{"compound": "HgGe2S2(11-20) surface", "space_group": "R-3m", "system": "3.6 Å film", "method": "optB88-vdW", "electron affinity χ [eV]": 4.5}
{"compound": "Ga2AgAsSe2(100) surface", "space_group": "I-4m2", "system": "4.0 Å film", "method": "vdW-DF3-opt2", "electron affinity χ [eV]": 4.5}
{"compound": "Sr5SSe4(100) surface", "space_group": "I4/mmm", "system": "8.7 Å film", "method": "DFT (r2SCAN)", "electron affinity χ [eV]": 1.9}
{"compound": "RbHgSbSe3", "space_group": "P21/c", "system": "(001) surface, 12.6 Å film", "method": "PBEsol+D3", "electron affinity χ [eV]": 2.6}
{"compound": "AlB5N6(100) surface", "space_group": "C2", "system": "11.9 Å film", "method": "PBEsol+D3(BJ)", "electron affinity χ [eV]": 4.8}
{"compound": "GdVO4", "space_group": "I41/a", "system": "(001) surface, 11.3 Å film", "method": "BEEF-vdW", "electron affinity χ [eV]": 4.7}
{"compound": "CdMgSeTe(11-20) surface", "space_group": "R3m", "system": "4.4 Å film", "method": "DFT (PBEsol)", "electron affinity χ [eV]": 3.4}
{"compound": "Mo5S6Se4", "space_group": "Cm", "system": "sheet, 2 layers", "method": "HSE06+D3(BJ)", "electron affinity χ [eV]": 4.1}
{"compound": "Sn2Pb3Se5", "system": "thin film exposing the (010) face, about 9 Å thick ({100} on the underlying cubic axes), with Ge for the outermost Sn", "method": "HSE12+SOC", "electron affinity χ [eV]": 4.3}
{"compound": "scandium oxide chloride (ScOCl)", "space_group": "Pmmn", "system": "two-dimensional (2D) nanosheet, 3 layers", "method": "HISS", "electron affinity χ [eV]": 3.1}
{"compound": "Pb4GeTe5(110) surface", "space_group": "I4", "system": "21.3 Å film", "method": "hybrid DFT (HSE06)", "electron affinity χ [eV]": 3.3}
{"compound": "WSeTe", "space_group": "Pmmn", "system": "two-dimensional (2D) nanosheet, 2 layers", "method": "r²SCAN-L", "electron affinity χ [eV]": 3.7}